* InGaZnO4 (amorphous, quench rate = 3 K/ps), O atom (bonded to 2 In, 1 Ga and 1 Zn; to 1 In, 1 Ga and 1 Zn without the defect; 2.65 Å from the defect) at an O vacancy holding one H (charge -1; as H on metal; the missing O was bonded to 1 In, 1 Ga and 2 Zn; nearest metals Ga at 1.2 Å, Ga at 1.7 Å, Ga at 2.8 Å, Zn at 3.0 Å and In at 3.3 Å): HSE06 on r2SCAN geometries (remark: such values missed their lab check; a learned potential made the glass; it may ionize in a larger cell; metals trap two of the electrons, and in HSE06 such forms are almost never as stable as charge +1) ¹⁷O C_Q -3.08 MHz
* elementary step HCN* → CN* + H* at the Al/Ni-terminated (110) surface of NiAl: harmonic transition-state theory on r2SCAN+rVV10//rev-vdW-DF2 (remark: the same calculation in rev-vdW-DF2 missed its lab check on barriers) log10(kf/s⁻¹) at 200 °C 2.9, log10(kf/s⁻¹) at 300 °C 4.7, log10(kf/s⁻¹) at 400 °C 6.0, log10 of the reverse rate coefficient in s⁻¹ per surface site at 300 °C, for unit coverages of the reacting species 2.2, log10 of the fraction of gas-phase collisions with the surface that lead to reaction at 300 °C -0.1
* the reaction HMe-amd* → Me-amd* + H* on Si-terminated CoSi2(111), HMe-amd: N,N'-dimethylacetamidine, Me-amd: N,N'-dimethylacetamidinate: rev-vdW-DF2 N-H bond length in the transition state (breaking bond) 1.47 Å, magnitude of the TS imaginary frequency with the slab atoms held fixed 948 cm⁻¹, net atomic Bader charges summed over the adsorbate in the transition state -0.46 e, ΔE_ZPE‡ for the forward reaction -0.22 eV
* magnesium on the indium site with added hydrogen near the interface of a-HfO2 on a-In2O3, d_int = 3.0 Å (in a-In2O3, from interface #1): HISS (remark: one site in one model; its depth differs with its charge; the same calculation in HSE06 missed its lab check) +2/0 CTL referenced to the VBM of amorphous In2O3 1.92 eV
* gas-phase ion-pair formation e⁻ + aniline → C6H6N⁺ (SMILES [NH]c1ccccc1) + H⁻ + e⁻: B2GP-PLYP-D3(BJ)//ωB97X-D3(BJ) (remark: not checked against measurements) reaction threshold energy from thermochemistry at 0 K 11.26 eV
* cubic Li3Pb (space group Fm-3m, no. 225), crystal structure from r2SCAN: HSE06 + Boltzmann transport with a constant mean free path (remark: the same calculation in r2SCAN missed its lab check) weak-field ordinary Hall coefficient at 295 K 2.46 ×10⁻¹⁰ m³/C
* aqueous half-reaction [Cu(C6H5O7)(H2O)3]⁻ + e⁻ ⇌ [Cu(C6H5O7)(H2O)]²⁻ + 2 H2O, ligand, in any protonation state: citrate: r2SCAN-D4/SMD//B3LYP-D4 with 12 explicit outer waters (remark: the method's mean absolute error on like measurements is 0.30 V) standard half-cell reduction potential versus SHE -0.51 V
* amorphous HfO2 surface with 6.7 OH groups per nm² following the reaction MoOCl4 → MoOCl3* + Cl*, reaction MoOCl3* + H2 → MoHOCl2* + HCl, 1.19 nm² of surface per supercell: r2SCAN+rVV10 (remark: one patch of a glass that a learned potential made; the precursor's own reaction is doubtful; the reference surface relaxed to a lower form) H–Cl separation at the saddle point for the bond that forms 1.62 Å, Mo–H separation at the saddle point for the bond that forms 1.91 Å, H-H distance at the transition state, for a bond that the reaction breaks 0.94 Å, dTS(Mo–Cl) of the bond cleaved in the reaction 3.12 Å, lower bound on the imaginary frequency along the reaction coordinate at the transition state 325 cm⁻¹, zero-point energy difference between the transition state and the separated reactants 0.10 eV
* C-doped Σ11 (332)[1-10] symmetric tilt grain boundary in bcc Mo, solute coverage of one atom per 0.93 nm²: r²SCAN (remark: only its sign was checked against measurements) effect of solute on work of separation, per solute atom, Rice-Wang (positive = cohesion-enhancing, negative = embrittling), ground-state solute site on either fracture surface 0.69 eV, change in the Griffith work of interfacial separation due to the solute (most stable site on either fracture surface) 0.12 J/m2
* gas-phase dissociative ionization e⁻ + SiCl(OEt) → SiCl⁺ + OEt + 2 e⁻: CCSD(T)//ωB97X-D3(BJ) (remark: not checked against measurements; a structure keeps a stray imaginary mode) reaction threshold energy from thermochemistry at 0 K 12.15 eV
* gaseous SiH2(iBu), name: dihydrido(isobutyl)silicon: binary-encounter-Bethe (BEB) theory on Hartree-Fock orbitals with an ωB97M-V threshold (remark: not checked against measurements) σ_max (total electron-impact ionization) 14.8 Å², energy of the electron-impact ionisation cross-section maximum 70 eV
* β-Si3N4, point defect Se(N), N site, CN = 3 (Si), d_avg = 1.73 Å, M = 0 μB (q = +1), 1 μB (q = 0), metastable at q = +1: DD-r2SCAN (remark: one charge is never the lowest (negative U)) trap level Et − Ev (0/+) 4.47 eV, trap depth Ec − Et (0/+) 2.48 eV